Computed values

According to LAK, Mg₂Pd₅PtB [I4mm] (remark: doubtful: it includes the strain energy of another functional's geometry) has an energy of mixing from Mg2Pt6B and Mg2Pd6B in the Fm-3m structure of -17.21 meV/atom.